## amorphous InGaZnO4, O atom (bonded to 2 In and 1 Ga; 2.86 Å from the defect) at an O vacancy (charge +2; the missing O was bonded to 2 In and 1 Ga; nearest metals Ga at 2.1 Å, In at 2.5 Å, In at 2.5 Å, Ga at 2.6 Å and Ga at 3.3 Å)
DFT (r2SCAN) results
remark: such values missed their lab check; a learned potential made the glass
¹⁷O QCC (C_Q): 5.05 MHz
asymmetry ηQ of the quadrupole coupling tensor: 0.65